Compound, Space group, Case, Method, Formation energy [eV]
Li3Cl2Br, #156, "point defect Cl_Br[0] (site 1 of 2), 36-atom supercell, referenced to the pure elements", SevenNet-0 (machine-learned potential), -0.50